First-principles data

r²SCAN+U gives CoBeCuO$_3$ (space group R3m, no. 160) (temperature: 300) a phonon thermal conductivity in the c direction at room temperature from the BTE with r2SCAN+U force constants of 72.26 W/m-K.
r²SCAN+U predicts that Cu$_2$BaO$_4$ (space group Fmmm, no. 69) (temperature: 300) has a phonon thermal conductivity in the c direction at room temperature from the BTE with r2SCAN+U force constants of 30.51 W/m-K.